Compound & Symmetry & Functional & Remark & Result \\
\hline
Zr$_2$VMn & R$\bar{3}$m, No. 166 & DFT (r2SCAN) & doubtful & c$_{44}$ 23.89 GPa; maximum zone-centre vibrational frequency of the computational cell 201.5 1/cm; ν$_{VRH}$ 0.351; longitudinal wave speed c$_L$ in a polycrystal 4.375 km s⁻¹; v$_t$ (polycrystal) 2.096 km s⁻¹; Debye temperature from elastic wave velocities 262.0 K \\
SrPt$_2$Al$_9$ & P6/mmm, No. 191 & MACE-MPA-0 (machine-learned potential) & - & c$_{44}$ 43.10 GPa; ν$_{VRH}$ 0.324; longitudinal wave speed c$_L$ in a polycrystal 5.074 km s⁻¹; v$_t$ (polycrystal) 2.591 km s⁻¹; Debye temperature from elastic wave velocities 321.9 K \\